Task: estimate the r2SCAN meta-GGA result for Ba₆Mg₁₁F₃₄ [P-1].
Answer: mean Ba Bader volume 23.1 Å3, mean Mg Bader volume 4.4 Å3 and mean F Bader volume 14.2 Å3

Q: What does r2SCAN meta-GGA give for MnCu₈ [I4/mmm]?
A: The mean Mn Bader volume is 11.0 Å3 and the mean Cu Bader volume is 11.9 Å3.

Task: estimate the r2SCAN meta-GGA result for Ti₈Al₂C₃N₃ [P-3m1].
Answer: mean Ti Bader volume 8.9 Å3, mean Al Bader volume 21.7 Å3, mean C Bader volume 12.4 Å3 and mean N Bader volume 11.5 Å3

Q: What does r2SCAN meta-GGA give for Ag₂Au₃ [P-1]?
A: The mean Ag Bader volume is 15.8 Å3 and the mean Au Bader volume is 18.5 Å3.

Q: What does r2SCAN meta-GGA give for Y2Sc [C2/m]?
A: The mean Y Bader volume is 29.9 Å3 and the mean Sc Bader volume is 27.9 Å3.

Task: estimate the r2SCAN meta-GGA result for YZrP [I4/mmm].
Answer: mean Y Bader volume 17.2 Å3, mean Zr Bader volume 17.8 Å3 and mean P Bader volume 27.8 Å3

Q: What does r²SCAN+rVV10 give for Ce2TeSe3 [Pma2]?
A: The mean Ce Bader volume is 20.7 Å3, the mean Te Bader volume is 29.1 Å3 and the mean Se Bader volume is 29.6 Å3.

Q: What does r2SCAN meta-GGA give for CrRh₄CuIn₂ [P4/mmm]?
A: The mean Cr Bader volume is 10.4 Å3, the mean Rh Bader volume is 17.2 Å3, the mean Cu Bader volume is 11.6 Å3 and the mean In Bader volume is 14.0 Å3.

Task: estimate the r2SCAN meta-GGA result for Ta₅Ga₄ [P6₃/mcm].
Answer: mean Ta Bader volume 16.1 Å3 and mean Ga Bader volume 16.5 Å3

Q: What does r2SCAN meta-GGA give for Zr₂ON₂ [I4/mmm]?
A: The mean Zr Bader volume is 12.3 Å3, the mean O Bader volume is 23.4 Å3 and the mean N Bader volume is 18.8 Å3.

Q: What does r²SCAN+rVV10 give for Cs₂SnIBr₃ [I4mm]?
A: The mean Cs Bader volume is 41.8 Å3, the mean Sn Bader volume is 22.1 Å3, the mean I Bader volume is 60.0 Å3 and the mean Br Bader volume is 41.7 Å3.

Task: estimate the r2SCAN meta-GGA result for Gd₄MgRh [F-43m].
Answer: mean Gd Bader volume 26.5 Å3, mean Mg Bader volume 27.9 Å3 and mean Rh Bader volume 32.0 Å3

Q: What does r2SCAN meta-GGA give for ZrCu [Cm]?
A: The mean Zr Bader volume is 16.3 Å3 and the mean Cu Bader volume is 18.4 Å3.

Q: What does r2SCAN meta-GGA give for Sc₁₀RuPd₃ [P6₃/mmc]?
A: The mean Sc Bader volume is 14.8 Å3, the mean Ru Bader volume is 34.2 Å3 and the mean Pd Bader volume is 31.9 Å3.

Task: estimate the r2SCAN meta-GGA result for Na₄AuTl [Fmmm].
Answer: mean Na Bader volume 12.1 Å3, mean Au Bader volume 41.1 Å3 and mean Tl Bader volume 68.0 Å3

Q: What does r2SCAN meta-GGA give for WC-type niobium nitride [P-6m2]?
A: The mean Nb Bader volume is 11.6 Å3 and the mean N Bader volume is 10.2 Å3.